First-principles data

crystal	symmetry	functional	remark	single-crystal elastic constant C44 [GPa]	Voigt-Reuss-Hill Poisson ratio ν_VRH	polycrystalline P-wave velocity [km s⁻¹]	aggregate shear-wave velocity V_S [km s⁻¹]	θ_D from the mean sound velocity [K]
RbAu3Se2 (rubidium gold selenide)	P-3m1	GGA-PBEsol	-	11.43	0.300	1.750	0.935	102.4
intermetallic Co2Ni	I41/amd	MEAM (force field)	-	113.3	0.300	6.139	3.281	490.6
NiGaF6 (nickel gallium fluoride)	R-3	PET-OMat-S (machine-learned potential)	-	61.24	0.136	4.912	3.188	454.5
intermetallic Co3NiAl3	R3m	MEAM (force field)	doubtful: it relaxed to a cell whose proportions differ from the given one's by over 8%	94.22	0.346	6.178	2.999	426.9